Simulation summary

DFT (r2SCAN) gives LiZr2Rh3 [#123] an energy of formation of -0.7 eV/atom.
DFT (r2SCAN) gives CoSnSi [F-43m] an energy of formation of 0.0 eV/atom.
r²SCAN+rVV10 gives CaCuInTe3 [P1] an energy of formation of -0.7 eV/atom.
DFT (r2SCAN) predicts that Nd3PS3 [#161] (no spin) has an energy of formation of -2.2 eV/atom.
DFT (r2SCAN) predicts that Li3Sc5Se8 [#166] has an energy of formation of -1.8 eV/atom.
r²SCAN+rVV10 gives Ag2AsSe3 [#14] an energy of formation of -0.1 eV/atom.
DFT (r2SCAN) predicts that MgAg3Sn [#63] has an energy of formation of -0.1 eV/atom.
r²SCAN+U predicts that GaCrTeO6 [#102] has an energy of formation of -1.8 eV/atom.